- Pr3InO (space group Pm-3m), (100) surface: DFT-r2SCAN (remark: on the Pr2O side of (100), with the saddle 1.01 eV below the gas) r2SCAN activation energy for N2 dissociation from the gas phase 0.00 eV
- Sc6In2O (space group P-3m1), (20-21) slab: DFT-r2SCAN (remark: on (20−21)) r2SCAN activation energy for N2 dissociation from the gas phase 0.00 eV
- Co7Pt (space group P-6m2), (0001) slab: DFT-r2SCAN (remark: on the Co side of (0001), next to Co) r2SCAN activation energy for N2 dissociation from the gas phase 1.33 eV, r2SCAN activation energy for dissociation of adsorbed N2 1.81 eV, r²SCAN transition state energy for dissociative chemisorption of N2 1.327 eV, DFT-r2SCAN energy of side-by-side N2 dissociation products 1.03 eV